Computed values

Crystal & Symmetry & System & Method & Result \\
\hline
hcp Ag & P6_3/mmc & substitutional nickel (NiAg), 1 in 36 & HISS & density of states within about 0.4 eV of the Fermi level 0.254 states/eV per atom \\
Mg4YAg & Pmma & (001) surface, 7.6 Å film & DFT-r2SCAN & mean distance to the nearest neighbour 2.898 Å; distance between the film's outermost nuclei 5.722 Å; shortest distance between two atoms 2.808 Å \\